Calculated properties

bare monoclinic HfO2(001), surface Hf atom (bonded to 6 O and H; 1.2 Å below the adsorbate-free surface's top heavy atom) beside reacted B2H6 (split into BH2 (on Hf and O) and BH4 (on Hf)), coverage 0.95 per nm² | PBEsol ΔSCF on r2SCAN+rVV10 geometries (remark: its lab check passed, but had no case like this; the surface is metastable, as it has a lower form; its calibration, in a metal, may not carry over; other products may be lower; less sure for a transition metal in a compound) | Hf 4f7/2 core ionization energy (relative to the vacuum level of the surface with no adsorbate, calibrated using one experimental peak) 21.98 eV